Simulation summary

formula & case & functional & remark & initial-state O 1s binding-energy shift (relative to its element's mean in the defect-free film) [eV] & initial-state O 1s binding-energy shift (relative to the same atom without the defect) [eV] \\
\hline
a-InGaO (In:Ga = 1:2) & O atom (bonded to 2 In and 1 Ga; 3.79 Å from the defect) at an O vacancy (charge +2; the missing O was bonded to 3 Ga; nearest metals Ga at 1.8 Å, Ga at 2.1 Å, Ga at 2.8 Å, In at 3.1 Å and Ga at 3.5 Å) & r2SCAN & not checked against measurements; a learned potential made the glass; without the cell's charged background, about 0.2 eV higher per unit of positive charge; with the core hole its sign may differ & -0.12 & 0.02 \\
amorphous In-Ga-Zn oxide (In:Ga:Zn = 3:2:1) & O atom (bonded to 1 In, 1 Ga and 2 Zn; 2.68 Å from the defect) at an O vacancy holding one H (charge +1; as H on metal; the missing O was bonded to 1 In, 1 Ga and 2 Zn; nearest metals In at 2.0 Å, Zn at 2.1 Å, Zn at 2.3 Å, Ga at 2.5 Å and In at 3.6 Å) & r2SCAN & not checked against measurements; a learned potential made the glass; includes a lasting rearrangement of the glass; without the cell's charged background, about 0.2 eV higher per unit of positive charge; with the core hole its sign may differ & 0.88 & 0.34 \\